crystal	symmetry	case	method	remark	result
adlayer of acac on Ir(211)	-	1.82 nm² cell, acac: acetylacetonate	rev-vdW-DF2	-	Φ at 0.5 adsorbates per nm² 4.82 eV; q_Bader per adsorbate (average, 0.5 nm⁻²) -0.48 e; Φ at 1.1 adsorbates per nm² 4.29 eV; q_Bader per adsorbate (average, 1.1 nm⁻²) -0.52 e; Φ at 1.6 adsorbates per nm² 4.23 eV; q_Bader per adsorbate (average, 1.6 nm⁻²) -0.57 e
non-crystalline In–Ga–Zn oxide with [In]:[Ga]:[Zn] = 3:1:1	-	O atom (bonded to 2 In and 2 Zn; 3.57 Å from the defect) at an O vacancy holding two H (charge 0; as two H on metals; the missing O was bonded to 1 In and 3 Zn; nearest metals Zn at 1.9 Å, Zn at 2.1 Å, In at 2.1 Å, Zn at 2.8 Å and Zn at 3.3 Å)	HSE06 on r2SCAN geometries	such values missed their lab check; a learned potential made the glass	C_Q(¹⁷O) -1.59 MHz
gaseous AlH2(iBu)	-	name: dihydrido(isobutyl)aluminium	B2GP-PLYP-D3(BJ)//ωB97X-D3(BJ)	-	VIE 9.65 eV; adiabatic ionisation potential (AIP) 8.61 eV
reaction Ti(cyclo[CCHCHCHCH])* → Ti* + cyclo[CCHCHCHCH]* on Si-terminated C54-TiSi2(111) precovered with 8.8 Si per nm²	-	1.36 nm² surface supercell	harmonic transition-state theory on optB88-vdW//rev-vdW-DF2	the same calculation in rev-vdW-DF2 missed its lab check on clean surfaces' barriers; the surface itself rearranges; the saddle is mainly another motion than the bond's breaking	log10 kf(200 °C) in s⁻¹ -15.6; log10 kf(300 °C) in s⁻¹ -10.5; log10 kf(400 °C) in s⁻¹ -6.9; lg(k_rev/s⁻¹) at 300 °C, site-normalised, unit coverages 4.6
(Ca, Hf)-codoped w-AlN with Ca on 4.17% and Hf on 4.17% of cation sites	-	σ = 0, monodomain, single SQS configuration, Al44Ca2Hf2N48	DFT-HSE06	not checked against measurements	piezoelectric stress constant e33 1.75 C m⁻²; piezoelectric stress constant e31 -0.63 C m⁻²; piezoelectric stress constant e15 -0.33 C m⁻²; e31,f piezoelectric coefficient of a substrate-clamped film -1.26 C m⁻²
clean Ru(0001)	-	surface Ru atom (bonded to 9 Ru, and to Cl of the adsorbate; level with the adsorbate-free surface's top heavy atom; one of 8 alike) beside the adsorbed product of the step TiCl2* → TiCl* + Cl* (earlier: TiCl4 dissociates at its bond to Cl, then the fragment gives Cl to the face), areal coverage of 0.99 per square nanometer	r2SCAN+rVV10	the product may have lower forms	smallest bond length d(Ru–Ru) 2.57 Å; maximum bond distance r_max(Ru–Ru) 2.73 Å; distance from surface Ru to the bonded Cl atom of the adsorbate 2.51 Å
interface of fcc Cu(111) with overlying hcp Ru(10-10)	-	sequence from the lowest layer up, 10:5 near-coincidence of surface cells, strains within 1.8%, 19° rotation between one crystal's close-packed rows and the next's	DFT-r2SCAN	an idealized interface	interfacial separation between the underlying Cu and the overlying Ru 2.29 Å; shortest distance from Cu atoms in the lower slab to Ru atoms in the upper slab 2.51 Å
RuAl(110) + 12.0 F/nm² (adsorbed on the bare surface)	-	surface unit cell of 1.00 nm²	r2SCAN+rVV10	a rebuilt layer, which a real surface needn't reach; from a provisional projection; r2SCAN+rVV10's magnetism here may be an artefact	back-bond strength as mean ICOHP before modification, Al–Ru bonds that stay intact at surface Al bonding to 1 added F -1.80 eV; mean ICOHP of the intact Al–Ru back bonds after modification, for surface Al bonded to 1 added F -1.85 eV
W	Im-3m	Zr_W at the 1/2⟨111⟩ screw dislocation, b = 1/2⟨111⟩, ξ ∥ ⟨111⟩, defect repeated periodically every 8.2 Å along the line	RPBE on PBEsol geometries	the same calculation in r2SCAN missed its lab check	defect–dislocation interaction energy, with attraction counted as positive 0.13 eV
ZnGaInO4	P2/m	(Sn_In–V_Zn) defect complex, Ga and Zn ordered in rows, charge -1, on the In site with 6 O at 2.17 to 2.23 Å, atom: O with 1 Sn at 2.02 Å and 2 In at 2.12 to 2.13 Å, 2.0 Å from the defect	PBEsol ΔSCF on r2SCAN geometries	such values missed their lab check	O 1s BE shift referenced to the same crystallographic site in the pristine host -0.57 eV; ΔEB(O 1s) relative to the perfect-crystal O site average -0.80 eV
gas-phase reaction BiH2(OSiMe3) → BiH + SiMe3(OH)	-	-	ωB97M(2)//PBE0-D3(BJ)	not checked against measurements; spin-orbit coupling is treated only roughly	298 K reaction enthalpy 12.9 kJ mol⁻¹
amorphous HfO2 with 6.7 OH/nm²	-	reaction [I]* + HfCp(NMe2)3 → NMe2* + [I]Hf(C5H5)(NMe2)2 (HfCp(NMe2)3 = (cyclopentadienyl)tris(dimethylamido)hafnium) at a full inhibitor layer of iodoethane (bound by EtI → C2H5* + I*; 1.7 per nm²), 1.19 nm² surface unit cell	rev-vdW-DF2//r2SCAN+rVV10	not checked against measurements; one patch of a glass that a learned potential made; other bonds change too	reaction energy from the separated reactants to the separated products -0.85 eV
pseudomorphic titanium on aluminum (111)	-	-	DFT-PBEsol	the same calculation in r2SCAN+rVV10 missed its lab check on wetting	film growth energy per atom for ML 1 with unstrained bulk metal as the reference (negative sign = wetting) 0.38 eV; differential formation energy per atom of monolayer 2 (reference: unstrained bulk metal) -0.08 eV; differential formation energy per atom of monolayer 3 (reference: unstrained bulk metal) 0.04 eV; change in surface free energy from the first ML at 0 K, with the metal chemical potential set to the bulk metal 0.88 J/m2; mean adatom binding energy in the first ML, gas-phase atom reference (positive = bound) 5.44 eV; energy per atom to bury the first monolayer beneath the top substrate layer -0.86 eV
SiO2 (amorphous, densified)	-	one N2 molecule, at rest in the lowest-energy site of one cell, centered 2.89 Å from the nearest atom of the pristine glass, shortest contact N–O 2.78 Å	r2SCAN+rVV10	the glass is a bond-switching model	harmonic wavenumber ν̃ of the highest-frequency guest mode in a rigid glass matrix 2490 cm-1; 2nd highest harmonic eigenfrequency of the guest with the glass immobilised 180 cm-1; 3rd highest harmonic frequency of the guest (host atoms fixed) 140 cm-1; 4th highest harmonic frequency from the guest-only partial Hessian 120 cm-1; 5th highest harmonic frequency from the guest-only partial Hessian 90 cm-1; 6th highest harmonic frequency from the guest-only partial Hessian 50 cm-1
bare Rh(111)	-	C atom (bonded to H and 2 C, and to Rh of the surface; one of 2 alike) of intact adsorbed pyrrole, coverage 1.01 per nm²	r2SCAN on r2SCAN+rVV10 geometries	-	Q_Bader of C (ground state) -0.09 e; q_Bader(C) with the core hole (hole charge included) -1.15 e; Bader electrons gained by the adsorbate upon core-hole creation (overestimates the charge transfer) 0.83
SiH(NMe2)3 adsorbed on amorphous Si3N4 with 4.3 NH2 and 4.3 NH per nm²	-	0.86 intact molecules per nm²	ωB97M-V//r2SCAN+rVV10	not checked against measurements; one small patch, and a learned potential made the glass; the surface is metastable, as it has a lower form	E_ads (negative for stable adsorption) -0.91 eV
bare α-Al2O3(0001)	-	C atom (in C5H5; bonded to H and 2 C; one of 4 alike) of reacted ZrCp(NMe2)3 (split into C6H18N3Zr (on Al and O) and C5H5 (on Al)), coverage 0.73 per nm²	r2SCAN on r2SCAN+rVV10 geometries	other products may be lower	Q_Bader of C (ground state) -0.12 e; q_Bader(C) with the core hole (hole charge included) -1.23 e; Bader electrons gained by the adsorbate upon core-hole creation (overestimates the charge transfer) 0.13; difference between the highest and lowest initial-state C 1s shifts of like atoms 0.23 eV
first transition state in the aqueous oxidation of the Si-Ge bond of Si(SiH3)2(OH)-GeH3 (a cluster model of SiGe) by H2O2	-	3 further explicit waters, etchant at 1 mol/L, multistep oxidation; at this point: Si-O forms and H transfer	ωB97M-V/SMD//B3LYP-D4	-	Si(central)–Ge(leaving) Wiberg index 0.77; charge of the central Si in Knizia's intrinsic atomic orbital scheme 0.68 e; IAO charge on the leaving Ge 0.02 e; WBI of the forming Si–O bond 0.32
gaseous SiMe3(SH)	-	name: trimethyl(sulfanyl)silane	ωB97X-D3(BJ)	-	Si Hirshfeld charge 0.36 e; Hirshfeld partial charge on each Me ligand -0.07 e; Hirshfeld charge q(SH) -0.12 e
non-crystalline In–Ga–Zn oxide with [In]:[Ga]:[Zn] = 2:2:1	-	Ga atom (bonded to 4 O at 1.80 to 1.87 Å), pristine, quenched model 4	DFT-r2SCAN	such values missed their lab check; a learned potential made the glass	gallium-71 quadrupolar coupling C_Q 13.7 MHz; ηQ 0.31
cubic Dy2O3	-	N_O defect	DFT-r2SCAN	the spin is unsure; 4f moments left out	number of unpaired electrons in the +3 charge state 2; number of unpaired electrons in the +2 charge state 1; number of unpaired electrons in the 0 charge state 1; number of unpaired electrons in the -1 charge state 0.0; N local moment for q = +3 (PAW sphere) 0.88 Bohr magnetons; N local moment for q = +2 (PAW sphere) 0.46 Bohr magnetons
Si-I	-	(C_Si–C_i) defect complex, charge 0, D2d symmetry, local vibrational mode: the 2nd highest of 3, 2-fold degenerate	DFT-r2SCAN	the ground state's spin is unsure	harm. freq. 749 cm-1; harmonic frequency calculated in the 64-atom host supercell with one k-point 751 cm-1; harmonic vibrational frequency with carbon-13 substituted for both of the defect's carbon-12 atoms 725 cm-1
elementary step *NH3 + *Cl → *NH2 + *HCl on the Si-terminated (011) surface of IrSi (b < a < c setting)	-	-	optB88-vdW//rev-vdW-DF2	not checked against measurements	reaction energy with each species adsorbed separately 1.29 eV
interstitial hydrogen in amorphous indium zinc oxide (In:Zn = 2:1)	-	S6 (168-atom structural model)	DD-PBE0	a learned potential made the glass; not checked against measurements	Ec − E(+1/-1) between the ground-state sites of the two charge states (q = -1: hydride only) -0.94 eV; +1/-1 transition level depth below the conduction band edge, from the global-minimum site of each charge state -0.59 eV